First-principles data

## IrPb2AgO6 in R3, Mössbauer signal from 193Ir nuclei
DFT-r2SCAN results
Ir Mössbauer ΔE_Q: -0.59 mm/s
electric field gradient (EFG) V_zz at iridium nuclei: -3.85 ×10²¹ V/m²
EFG asymmetry (Ir): 0.00